[RPBE//rev-vdW-DF2] AlH2I adsorbed on the Al-terminated Ni2Al3(10-11) surface (remark: the same calculation in rev-vdW-DF2 missed its lab check on binding energies): adsorption free energy in the harmonic approximation at 200 °C and 10 Pa = -0.64 eV, adsorption free energy in the harmonic approximation at 300 °C and 10 Pa = -0.38 eV, adsorption free energy in the harmonic approximation at 400 °C and 10 Pa = -0.12 eV